{"formula": "Si(111), with one F on each top Si atom", "case": "etch step (*Si)3SiF + H(g) → (*Si)2SiHF + *Si• (H• breaking the Si-Si back bond), 1.15 nm² cell", "xc": "transition-state theory on RPBE//r2SCAN+rVV10", "remark": "r2SCAN+rVV10 missed its lab check on barriers; semilocal DFT tends to lower or remove radicals' barriers; the saddle may be that of another motion", "log10 of the reaction rate per free site (s⁻¹) from the gas at 1 Torr and 25 °C": 2.4, "log10 of the reaction rate per free site (s⁻¹) from the gas at 1 Torr and 250 °C": 3.7, "log10 of the reaction rate per free site (s⁻¹) from the gas at 1 Torr and 600 °C": 4.3}
{"formula": "α-cristobalite SiO2(101) with 4.9 Q3 silanols (single Si-OH) per nm²", "case": "reaction O-Hf(C5H5)(NMe2)2* + H2O2 → O-Hf(C5H5)(NMe2)(OOH)* + HNMe2 (co-reactant's ligand exchange; following O-H* + HfCp(NMe2)3 → O-Hf(C5H5)(NMe2)2* + HNMe2; the grafted Hf is bonded to one O of the surface), A = 1.63 nm² per surface cell", "xc": "transition-state theory on r2SCAN+rVV10", "remark": "this method missed its lab check on barriers; a barrierless path may exist", "log10 of the reaction rate per free site in s⁻¹ from the gas at 1 Torr and 300 °C": 4.8, "log10 of the reaction rate per free site in s⁻¹ from the gas at 1 Torr and 400 °C": 4.1, "base-10 logarithm of the rate constant (s⁻¹) at 100 °C, with the adsorbed state as the initial state": 9.2, "base-10 logarithm of the rate constant (s⁻¹) at 200 °C, with the adsorbed state as the initial state": 9.8, "base-10 logarithm of the rate constant (s⁻¹) at 300 °C, with the adsorbed state as the initial state": 10.2, "base-10 logarithm of the rate constant (s⁻¹) at 400 °C, with the adsorbed state as the initial state": 10.4}